First-principles data

Crystal  Space group  System  Method  Calculated E_gap [eV]  lab value
cubic BaTiO3  Pm-3m  -  GW (G0W0 from LDA)  3.14  band gap = 3.41 eV (thermal gap from high-temperature equilibrium conductivity (above 600 C), conductivity minimum vs PO2)
monoclinic ordered Ge0.75Si0.25O2  C2/m, No. 12  -1.6% [100] uniaxial strain  GW (G0W0 from PBE)  4.66  -